{"compound": "O migration at Ru(10-11) (toward the bulk)", "system": "1.5 O atoms/nm², from the lowest-energy site within 2.15 Å below the surface to the lowest-energy site at a depth of 2.15–4.3 Å", "method": "r2SCAN+rVV10 on rescaled rev-vdW-DF2 geometries", "remark": "the same calculation in rev-vdW-DF2 missed its lab check", "overall energy barrier without zero-point correction [eV]": 2.38}
{"compound": "F diffusion into the Si-terminated IrSi(011) surface", "system": "b < a < c, 1.3×10¹⁴ F atoms/cm², inward from the best on-surface site to the best site in the top 2.15 Å", "method": "BEEF-vdW on rescaled rev-vdW-DF2 geometries", "remark": "not checked against measurements; the saddle leads to a state with a displaced host atom", "overall energy barrier without zero-point correction [eV]": 5.68}
{"compound": "Cl out-diffusion at the Al-terminated θ-CuAl2(001) surface", "system": "1.4 Cl nm⁻², initial state: lowest-energy site 2.15–5 Å deep, final state: lowest-energy site ≤ 2.15 Å deep", "method": "BEEF-vdW on rescaled rev-vdW-DF2 geometries", "remark": "not checked against measurements; metastable, as a structure with a displaced host atom lies lower", "overall energy barrier without zero-point correction [eV]": 0.59}
{"compound": "SiO2(101) surface (α-cristobalite) bearing 4.9 OH/nm² as single silanols", "system": "reaction O-AlMeCl* + H2O + H2O → O-AlCl(OH)* + CH4 + H2O (co-reactant's ligand exchange; following O-H* + AlMe2Cl → O-AlMeCl* + CH4; the grafted Al is bonded to one O and one OH of the surface), 1.63 nm² simulation cell", "method": "ωB97M-V//r2SCAN+rVV10 with a CCSD(T) cluster correction", "remark": "r2SCAN+rVV10 missed its lab check on barriers; the path ends above the lowest product, and the step's own rise may be far lower", "effective energy barrier including the desorption step (largest climb from any state to any later state) [eV]": 1.69}